Simulation summary

Task: estimate the SevenNet-0 (machine-learned potential) result for orthorhombic Sc8BiSbTe6 in Fmm2, no. 42 (uniaxial strain ε = -2% along [010]).
Answer: average volume per atom 25.9 A^3/atom

Task: estimate the PBEsol result for tetragonal B5N4P in I-4m2, no. 119.
Answer: average volume per atom 6.9 A^3/atom

Task: estimate the r2SCAN result for Cu7Ag in Fm-3m (on the lattice of Pd7Ag).
Answer: mean distance to the closest neighbouring atom 2.780 Å and average Cu-site bond length (12 nearest neighbors) 2.780 Å

Q: What does HSE06+D3 give for Hf4O4TeS3 in Amm2?
A: The computed electronic band gap is 1.06 eV.